DFT-r2SCAN run on Ba3Mg2In7 [R-3m] finished: imaginary part of the interband dielectric function at 3 eV = 9.5, imaginary part of the interband dielectric function at 5 eV = 3.6
DFT-r2SCAN run on Sc₂HfSe₄ [C2/m, #12] finished: imaginary part of the interband dielectric function at 3 eV = 5.4, imaginary part of the interband dielectric function at 5 eV = 7.4